Ge (Ia-3), at 8 GPa
functional: DFT (LDA)
remark: doubtful: it includes the strain energy of another functional's geometry
enthalpy relative to the diamond structure: 24.33 meV/atom